Computed values

Compound  Space group  Theory  V/N [Å^3/atom]
Fe8LaS32Sc15  R-3m  r²SCAN  21